formula, case, method, remark, result
gaseous Sn(SH)4, name: tetrakis(sulfanyl)tin, r2SCAN-D4//ωB97X-D3(BJ), not checked against measurements, vertical ionization energy 8.93 eV; IE_ad 8.75 eV; vertical electron affinity EA_v 0.47 eV; electron affinity E(optimized neutral) − E(optimized anion) 1.70 eV; anion vertical electron detachment energy (VEDE) 2.70 eV
gaseous B2(OH)4, name: tetrahydroxydiboron, CCSD(T)//ωB97X-D3(BJ), -, vertical ionization energy 11.04 eV
gaseous MeNO2, name: nitromethane, ωB97M-V//ωB97X-D3(BJ), -, vertical ionization energy 11.45 eV; IE_ad 11.06 eV; electron affinity E(optimized neutral) − E(optimized anion) 0.24 eV
gaseous AlH2Cl, name: chlorodihydridoaluminium, PBE0-D3(BJ)//ωB97X-D3(BJ), -, vertical ionization energy 10.89 eV; IE_ad 10.55 eV
gaseous GaS, name: gallium monosulfide, r2SCAN-D4//ωB97X-D3(BJ), not checked against measurements, vertical ionization energy 9.38 eV; IE_ad 9.20 eV; vertical electron affinity EA_v 2.63 eV; anion vertical electron detachment energy (VEDE) 2.68 eV
gaseous TiCl2(OH), name: dichloro(hydroxo)titanium, B2GP-PLYP-D3(BJ)//ωB97X-D3(BJ), not checked against measurements, vertical ionization energy 8.59 eV; IE_ad 8.36 eV; vertical electron affinity EA_v 0.91 eV
gaseous VOF, name: fluorooxovanadium, ωB97M-V//ωB97X-D3(BJ), not checked against measurements, vertical ionization energy 9.53 eV; IE_ad 8.87 eV; vertical electron affinity EA_v 1.39 eV; electron affinity E(optimized neutral) − E(optimized anion) 1.51 eV; anion vertical electron detachment energy (VEDE) 1.61 eV
gaseous RuCl(OH), name: chloro(hydroxo)ruthenium, PBE0-D3(BJ)//ωB97X-D3(BJ), not checked against measurements, vertical ionization energy 9.60 eV; IE_ad 9.09 eV; vertical electron affinity EA_v 1.79 eV; electron affinity E(optimized neutral) − E(optimized anion) 1.89 eV; anion vertical electron detachment energy (VEDE) 2.00 eV